Computed values

## VTaCaO6 (#8)
HSE06 results
remark: doubtful: the cell and its end members may not have kept one structure
ΔE_mix vs. C2/m CaV2O6 and C2/m CaTa2O6: 36.06 meV/atom